Computed values

| Crystal | Space group | Case | Theory | Result |
|---|---|---|---|---|
| FeCo3Al2 | P4/mmm | neutral Al-on-Fe antisite, 24-atom cell | r2SCAN meta-GGA | average nearest-neighbor outward relaxation at the defect site 0.024 angstrom; maximum host-atom displacement Δr_max 0.024 angstrom |
| wurtzite CdSe | P63mc, no. 186 | antimony replacing cadmium (Sb_{Cd}), sublattice concentration 1/18 | r2SCAN meta-GGA | lattice parameter a 4.363 angstrom; c-axis length 7.122 angstrom; average distance from the dopant site to its 4 nearest neighbors 2.861 angstrom; relative change in volume per atom 1.695 % |
| intermetallic LaIr2Ga2(100) | P4/nmm, no. 129 | 6.4 Å thick film | PET-OMAD-S (machine-learned potential) | surface energy γ 1.37 J m⁻² |
| Hf2AlC MAX phase(10-10) | P63/mmc, no. 194 | 5.6 Å thick film | r2SCAN+D3(BJ) | theoretical band gap 0.00 eV |